{"formula": "ThAsSe", "sg": "P4/nmm", "xc": "r2SCAN, for the best-conducting or the mean polarisation", "remark": "above a zero of ε1 at 1.87 eV that is too damped to count", "energy of the lowest plasmon for the best-conducting or the mean polarisation [eV]": 17.34}
{"formula": "Ba2Sn2Bi", "sg": "Immm", "xc": "r2SCAN+rVV10, for the best-conducting or the mean polarisation", "energy of the lowest plasmon for the best-conducting or the mean polarisation [eV]": 10.22}